HISS run on MgCu2GeSe4 (No. 121) finished: volume per atom = 23 Å³ per atom
MACE-MPA-0 (machine-learned potential) run on SiC (Ama2) finished: formation energy = 0.6 eV per atom [expt.: SiC (phase not stated): formation enthalpy -65.3 kJ/mol (298 K)]
r²SCAN run on KLi5H4At2 (No. 21) finished: lowest zone-center optical phonon frequency (negative if imaginary) = -227.8 cm^-1, ε_∞ (isotropic average) = 4.043, orientationally averaged refractive index in the long-wavelength limit = 2.011
GGA-PBEsol run on In6P2AsSb3 (No. 156) finished: lowest zone-center optical phonon frequency (negative if imaginary) = 23.83 cm^-1, orientation-averaged phonon thermal conductivity at 300 K = 7.066 W m-1 K-1, basal-plane (⊥ c) lattice thermal conductivity at T = 300 K = 7.962 W m-1 K-1, isotopically pure lattice thermal conductivity κ_pure at 300 K, averaged over x, y and z = 7.084 W m-1 K-1
HSE run on AgHfZn4 (P6/mmm) finished: computed energy band gap = 0.0 eV
rev-vdW-DF2 run on Sc2HfC2 (Immm) finished: DOS within ~0.4 eV of E_F = 0.425 states/eV per atom
r²SCAN run on Na2SrPbBr6 (R3) finished: volume per atom = 34 Å³ per atom
HSE03 run on ZrMo (No. 129) finished: DOS within ~0.2 eV of E_F = 0.877 states/eV per atom